Task: estimate the DFT (r2SCAN) result for K3Nb3O6(BO3)2 (P31m).
Answer: potassium electric field gradient (V_zz) 1.89 ×10²¹ V/m², electric field gradient asymmetry η at the potassium nucleus 0.39, magnitude of e²qQ/h at the K site 2.76 MHz, highest pure quadrupole resonance frequency of potassium 1.42 MHz, niobium electric field gradient (V_zz) -2.64 ×10²¹ V/m² and electric field gradient asymmetry η at the niobium nucleus 0.00

Q: What does DFT (r2SCAN) give for La3Pd5 (Cmcm)?
A: The mean Bader effective charge Q_B of La is 1.47 e and the mean Bader effective charge Q_B of Pd is -0.88 e.

Q: What does r2SCAN+U give for Lu₂CoS₂O₁₄Te₂ (P1̄)?
A: The Te 5s PDOS per atom integrated over occupied states is 1.3, the DOS-weighted average of E − E_VBM over occupied Te 5s states is -8.52 eV, the Te 5p PDOS per atom integrated over occupied states is 1.9, the DOS-weighted average of E − E_VBM over occupied Te 5p states is -4.53 eV, the S 3p PDOS per atom integrated over occupied states is 1.2 and the DOS-weighted average of E − E_VBM over occupied S 3p states is -7.04 eV.

Task: estimate the DFT (r2SCAN) result for Am₆ZnSi₂S₁₄ (P3).
Answer: magnetic moment 1.57 Bohr magnetons per atom

Q: What does DFT (r2SCAN) give for Ni2ZnGe2 (P-3m1)?
A: The magnitude of e²qQ/h at the Zn site is 24.8 MHz, the highest pure quadrupole resonance frequency of zinc is 7.43 MHz, the germanium electric field gradient (V_zz) is -11.4 ×10²¹ V/m², the electric field gradient asymmetry η at the germanium nucleus is 0.00, the magnitude of e²qQ/h at the Ge site is 53.9 MHz and the highest pure quadrupole resonance frequency of germanium is 8.99 MHz.

Task: estimate the DFT (r2SCAN) result for Ag6Au5Ga (C2/m).
Answer: colour parameter L* 92, CIE 1976 a* coordinate -4, b* 25 and metric chroma C*_ab 25

Task: estimate the DFT (r2SCAN) result for SrIr2CuGa4 (R-3m).
Answer: mean Bader basin volume V_Bader of Sr 20.2 Å^3, mean Bader basin volume V_Bader of Ir 23.8 Å^3, mean Bader basin volume V_Bader of Cu 11.2 Å^3 and mean Bader basin volume V_Bader of Ga 16.2 Å^3

Task: estimate the DFT (r2SCAN) result for RbSbP₂O₈ (P3̄).
Answer: effective mass of electrons 1.10 m₀

Q: What does DFT (r2SCAN) give for Pt₁₅ZrMg₄ (P4/mmm)?
A: The formation energy is -0.73 eV/atom.

Task: estimate the DFT (r2SCAN) result for NaIF4 (I4/mcm).
Answer: I 5p PDOS per atom integrated over occupied states 3.0, DOS-weighted average of E − E_VBM over occupied I 5p states -3.18 eV, F 2p PDOS per atom integrated over occupied states 5.5 and DOS-weighted average of E − E_VBM over occupied F 2p states -3.81 eV

Q: What does DFT (r2SCAN) give for MgRhSi (Pnma)?
A: The plasma frequency ω_p is 4.39 eV, the rms band velocity at the Fermi level is 5.55 ×10⁵ m/s, the interconnect figure of merit ρλ is 14.9 ×10⁻¹⁶ Ω m², the ħω_p,min is 3.57 eV, the maximum plasma frequency is 5.47 eV and the resistivity–mean free path product along the best axis is 10.1 ×10⁻¹⁶ Ω m².

Q: What does DFT (r2SCAN) give for IrRhCrW (Pmmm)?
A: The 11 component of the elastic stiffness tensor in Voigt notation is 517 GPa, the 12 component of the elastic stiffness tensor in Voigt notation is 215 GPa, the 13 component of the elastic stiffness tensor in Voigt notation is 190 GPa, the 22 component of the elastic stiffness tensor in Voigt notation is 425 GPa, the 23 component of the elastic stiffness tensor in Voigt notation is 210 GPa and the 33 component of the elastic stiffness tensor in Voigt notation is 398 GPa.